Simulation summary

At the optB86b-vdW level, zinc-blende gallium arsenide (F-43m) shows a vL of 4.81 km/s, a transverse sound velocity vt of 2.83 km/s and a Debye temperature of 325 K. As measured, GaAs (F-43m) has a longitudinal speed of sound of 5.24 km/s, a transverse speed of sound of 3.35 km/s (300 K) and a Debye temperature of 344 K (zincblende, 300 K).
According to PBE+U, CaFe4Sb12 (Im-3) has a vL of 3.61 km/s, a transverse sound velocity vt of 2.12 km/s and a Debye temperature of 237 K.